DFT results

compound  theory  result
LaCd (100) [Pm3̄m]/SrO (100) [Fm3̄m]  r2SCAN+rVV10  shortest nearest-neighbour distance across the interface 2.13 Å; interfacial dipole 2.16 eV
HfIr₃ (111) [Pm3̄m]/4H SiC (112̄0)  r2SCAN+rVV10  shortest nearest-neighbour distance across the interface 2.23 Å; interfacial dipole 0.209 eV
NiSi₂ (110) [Fm3̄m]/B₆P (011̄2) [R3̄m]  r2SCAN+rVV10  shortest nearest-neighbour distance across the interface 1.96 Å; interfacial dipole 0.0952 eV
Ti (101̄1) [P6₃/mmc]/SiGe (110) [F4̄3m]  r2SCAN+rVV10  shortest nearest-neighbour distance across the interface 2.42 Å; interfacial dipole -0.782 eV
Pm-3m TiRu(100) on P42/mnm MgSb2O6(100)  r2SCAN+rVV10  shortest nearest-neighbour distance across the interface 1.80 Å; interfacial dipole -2.03 eV
Co₂FeSi (110) [Fm3̄m]/HgF₂ (110) [Fm3̄m]  r2SCAN+rVV10  shortest nearest-neighbour distance across the interface 1.70 Å; interfacial dipole -0.535 eV
CdS (112̄0) [P6₃mc]/SiO₂ (011̄1) [P3₂21]  r2SCAN+rVV10  shortest nearest-neighbour distance across the interface 2.08 Å
I4/mmm WSi2(001) on F-43m AlSb(100), fit 2  r2SCAN+rVV10  shortest nearest-neighbour distance across the interface 2.59 Å; interfacial dipole -0.144 eV
TaIr₃ (100) [Pm3̄m]/CuAlTe₂ (001) [I4̄2d]  r2SCAN+rVV10  shortest nearest-neighbour distance across the interface 2.47 Å; interfacial dipole -0.384 eV
NbN (101̄0) [P6̄m2]/SrSnO₃ (010) [Pnma]  r2SCAN+rVV10  shortest nearest-neighbour distance across the interface 2.15 Å; interfacial dipole 0.842 eV
Mo₂N (001) [I4₁/amd]/SnF₄ (001) [I4/mmm]  r2SCAN+rVV10  shortest nearest-neighbour distance across the interface 2.13 Å; interfacial dipole -3.10 eV
Mo₃B₂ (100) [P4/mbm]/C (111) [Fd3̄m], fit 3  r2SCAN+rVV10  shortest nearest-neighbour distance across the interface 1.62 Å
Fm-3m VN(100) on Im-3m Fe(100)  r2SCAN+rVV10  shortest nearest-neighbour distance across the interface 1.92 Å; CPD -0.0676 eV
ScPt (110) [Pm3̄m]/SnO₂ (100) [P4₂/mnm]  r2SCAN+rVV10  shortest nearest-neighbour distance across the interface 1.99 Å; interfacial dipole -2.28 eV
Ti (101̄0) [P6₃/mmc]/AgInO₂ (011̄2) [R3̄m]  r2SCAN+rVV10  shortest nearest-neighbour distance across the interface 1.85 Å; interfacial dipole -0.450 eV
Zr (101̄0) [P6₃/mmc]/AlN (101̄0) [P6₃mc]  r2SCAN+rVV10  shortest nearest-neighbour distance across the interface 2.09 Å; interfacial dipole -0.344 eV